Simulation summary

third intermediate in the aqueous cleavage of the Si-O bond of SiF3-OSi(OH)3 (a cluster model of SiO2) by water (helped by ethylenediamine), 3 further explicit waters, etchant at 1 mol/L, associative path; at this point: adduct by ωB97M-V/SMD//B3LYP-D4 -> Si-O WBO (bond to leaving group) 0.55, IAO charge on the central Si atom 1.90 e, intrinsic atomic orbital (IAO) charge of the departing oxygen -1.05 e